DFT results

compound	space group	case	theory	result
C10H4Br2N4S4	P2_1/c, No. 14	4 GPa	SG4	computed smallest direct gap 1.222 eV
Cs2TlRhCl6	Fm-3m, No. 225	-	revM06	computed smallest direct gap 4.518 eV
C5H8Te3	C2/c, No. 15	2 GPa	r2SCAN+D3(BJ)	computed smallest direct gap 0.837 eV
C13H10N4O5	C2	-3% biaxial strain in the (010) plane	HSE06+D3	computed smallest direct gap 3.006 eV; energy relative to the unstrained cell 2.670 meV/atom; mean in-plane stress, positive in tension -1.257 GPa
ordered AgAl0.5Ga0.5O2	P2/m, No. 10	same cell size and shape as Ag2ScAlO4	revM11	computed smallest direct gap 8.234 eV
MgLa2SiO6	R-3	-2.4% biaxial strain in the (0001) plane	PBEsol0	computed smallest direct gap 6.090 eV
GeTi4S7Se3	P3m1, No. 156	same cell size and shape as GeSn4S7Se3	HSE06	computed smallest direct gap 0.748 eV
C6H16Al2Cl4N2	P-1	at 1.5 GPa	LDA	computed smallest direct gap 5.513 eV
Mg5TeSe4	Immm	+1% biaxial strain in the (100) plane	B3PW91	computed smallest direct gap 2.023 eV
ordered RuSi0.75Ge0.25	R3, No. 146	ε = +2.4% along [1-100], all other strain components zero	HSE06	computed smallest direct gap 0.808 eV; energy relative to the unstrained cell 9.377 meV/atom; uniaxial stress, positive in tension 9.227 GPa
Al7InN8	P-3m1	-	HSE03	computed smallest direct gap 5.047 eV; median energy of the optical transitions 9.994 eV
InSb3S2Te4	Pm, No. 6	(001) in-plane biaxial strain of +1%	evGW@r2SCAN	computed smallest direct gap 1.039 eV